r2SCAN gives fcc Cu symmetric tilt Σ5 (210)/[001] GB with Mg solute (substitutional at a Cu site 1.1 Å from the GB plane, one solute per 0.86 nm²) (remark: this method missed its lab check) an energy of the segregated solute minus that of the solute on a substitutional site in bulk Cu of -0.01 eV.